Computed values

Compound	Symmetry	Functional	Result
anti-Ruddlesden–Popper Ba4As2O	-	r²SCAN+rVV10	net moment 0.00 μB per atom
copper gold oxide Cu3Au2O6	C2	r2SCAN	bulk modulus 98 GPa
silver orthovanadate (Ag3VO4)	P1	r2SCAN	net moment 0.00 μB per atom
rubidium scandium fluoride RbScF4	P4/mmm	r²SCAN+rVV10	density 3.23 g/cm³; cohesive energy 5.31 eV/atom